Cd2Zn3S2Te3 in R3m, no. 160 by HSE => calculated Eg 0.95 eV
ZrHfMo in I4mm, no. 107 by HSE => calculated Eg 0.00 eV
Cd2ZnTe3 in P3m1 by mTASK => calculated Eg 1.99 eV
Sr2SbBr in R-3m, no. 166 by PBE0 => calculated Eg 2.22 eV